Simulation summary

When a (11-20) slab of rhombohedral LiGaSe2 in R3m, No. 160 (4.1 Å thick) is calculated with MS2, the electron affinity χ is 3.5 eV. When a neutral Hf vacancy in a sheet of HfZrPtS6 (36-atom cell) is calculated with DFT-PBE, the height difference Δz between the highest and lowest atoms is 2.969 Å, the average outward breathing displacement of the defect's nearest neighbours is -0.112 Å and the largest displacement of a host atom is 0.244 Å. We ran DFT (r2SCAN) on the (110) surface of HfTiGe2Si2 in F222 (8.7 Å film) and found that its near-Fermi-level density of states (DOS, window half-width ≈ 0.2 eV) is 0.482 states/eV per atom. When a sheet of trigonal TiS2 in P-3m1, No. 164 (2-layer stack) is calculated with DFT (LDA), the electron work function is 6.1 eV. When Nb on the Sn site (next to 6 Se) in trigonal ordered SnS0.5Se1.5 in P-3m1, No. 164 (Nb doping level: 25%) is calculated with PBE+D3(BJ) (remark: doubtful: the moment doesn't fit the electron count, so bands are partly filled on this k-mesh), the net spin magnetic moment per cell is 0.656 μ_B and the max. atomic spin moment ms is 0.485 μ_B. We ran PBE+D3(BJ) on a sheet of trigonal Pd3P2S8 in P-3m1, No. 164 (1-layer) and found that its electron band mass is 1.74 mₑ. We ran PET-MAD-S 1.6 (machine-learned potential) on a neutral vacancy on the Ge sublattice (site 5 of 7) in trigonal ordered Sn0.125Ge0.875 in P3m1, No. 156 (Sn-rich limit, 32-atom supercell) and found that its energy of formation is 2.6 eV. When monoclinic TaNb3V2C6 in C2/m, No. 12 is calculated with vdW-DF-C09, the calculated Eg is 0.0 eV. When a (110) slab of L10 NiFe in P4/mmm, No. 123 (8.9 Å thick) is calculated with WC, the total magnetic moment per atom is 1.7 Bohr magnetons per atom. We ran DFT-PBEsol on TiNiSi4 in P4/mmm and found that its K0 is 149 GPa. We ran DFT-PBE on the (010) surface of C54 TiSi2 in Fddd (8.3 Å film) and found that its calculated Eg is 0.0 eV. Experimentally, bulk TiSi2 (face-centred orthorhombic, Fddd) has a band gap of 0 eV (a metal, no gap). When HfVS4 in P2/m is calculated with PBE+D3(BJ), the ΔHf is -1.3 eV per atom. We ran PBE+D3(BJ) on triclinic NaLiH8N6C6O8 in P1, No. 1 and found that its average volume per atom is 9 Å3/atom. When a (010) slab of orthorhombic Fe4Ni in Fmmm, No. 69 (4.0 Å thick) is calculated with DFT-PBEsol, the near-Fermi-level density of states (DOS, window half-width ≈ 0.2 eV) is 1.162 states/eV per atom, the near-EF spin polarization is -64.95 % and the max. atomic spin moment ms is 2.814 μ_B. We ran DFT-PBE on a (100) slab of orthorhombic TiPdSi2 in Pmn21, No. 31 (3.9 Å thick) and found that its electron work function is 4.5 eV. When a (110) slab of orthorhombic CoNiGeSi in Pmm2, No. 25 (6.7 Å thick) is calculated with DFT (r2SCAN), the near-Fermi-level density of states (DOS, window half-width ≈ 0.2 eV) is 0.618 states/eV per atom.